* Sr₂AgCu₃Sb₄ [P4̄m2, tetragonal], V_Cu (q = 0) center (4-fold site), 30-atom cell: DFT (r2SCAN) mean outward shift of the defect site's first shell of neighbours 0.074 Å, largest shift of a host atom 0.094 Å
* WMo3N2 [P-4m2], neutral Mo vacancy (site 3 of 3), 24-atom cell: DFT (r2SCAN) mean outward shift of the defect site's first shell of neighbours -0.026 Å, largest shift of a host atom 0.170 Å
* MnPt₇Ge₂Bi₂ [I4/mmm, tetragonal], Mn_Ge (q = 0) center, 24-atom cell: DFT (r2SCAN) mean outward shift of the defect site's first shell of neighbours 0.065 Å, largest shift of a host atom 0.289 Å
* Cs2SnBr4I2 [I4/mmm], neutral Sn vacancy, 36-atom cell: DFT (r2SCAN) mean outward shift of the defect site's first shell of neighbours -0.293 Å, largest shift of a host atom 2.454 Å
* In₈P₅As₂Sb [Amm2, orthorhombic], Sb_In (q = 0) center (site 2 of 4), 32-atom cell: DFT (r2SCAN) mean outward shift of the defect site's first shell of neighbours 0.087 Å, largest shift of a host atom 0.146 Å
* Ta2TiC3 [P-3m1], neutral C vacancy (site 3 of 4), 48-atom cell: DFT (r2SCAN) mean outward shift of the defect site's first shell of neighbours 0.096 Å, largest shift of a host atom 0.096 Å
* PtAu2Zn [I-4m2], neutral Au vacancy (site 1 of 2), 32-atom cell: DFT (r2SCAN) mean outward shift of the defect site's first shell of neighbours -0.086 Å, largest shift of a host atom 0.199 Å
* ordered In₀.₇₅Al₀.₂₅P [R3̄m, rhombohedral], V_P (q = 0) center (next to 3 Al and 3 In), 32-atom cell: DFT (r2SCAN) mean outward shift of the defect site's first shell of neighbours 0.180 Å, largest shift of a host atom 0.246 Å
* MgBeZn2O4 [I-42m], neutral Be-on-Zn antisite, 40-atom cell: DFT (r2SCAN) mean outward shift of the defect site's first shell of neighbours -0.244 Å, largest shift of a host atom 0.249 Å
* filled skutterudite ThFe₄P₁₂, V_P (q = 0) center, 34-atom cell: DFT (r2SCAN) mean outward shift of the defect site's first shell of neighbours 0.020 Å, largest shift of a host atom 0.126 Å
* Ca6Pd2Ge [P31m], neutral Ca-on-Pd antisite, 27-atom cell: DFT (PBEsol) mean outward shift of the defect site's first shell of neighbours 0.217 Å, largest shift of a host atom 1.360 Å
* Sb4Te2S [R-3m], neutral Sb-on-Te antisite, 28-atom cell: r²SCAN+D3(BJ) mean outward shift of the defect site's first shell of neighbours -0.124 Å, largest shift of a host atom 0.162 Å
* TiCrAs [P6̄2m, hexagonal], As_Ti (q = 0) center, 27-atom cell: DFT (r2SCAN) (remark: doubtful) mean outward shift of the defect site's first shell of neighbours -0.018 Å, largest shift of a host atom 0.669 Å
* Ba2PrSbO6 [R-3], neutral Ba-on-Pr antisite, 40-atom cell: DFT (PBEsol) mean outward shift of the defect site's first shell of neighbours 0.153 Å, largest shift of a host atom 0.232 Å
* Ag2InGaTe4 [I-42m], neutral Ag-on-Ga antisite, 32-atom cell: DFT (r2SCAN) mean outward shift of the defect site's first shell of neighbours 0.080 Å, largest shift of a host atom 0.149 Å
* NiNbGe₂ [P4/nmm, tetragonal], V_Ge (q = 0) center (4-fold site), 32-atom cell: DFT (PBEsol) mean outward shift of the defect site's first shell of neighbours -0.155 Å, largest shift of a host atom 0.157 Å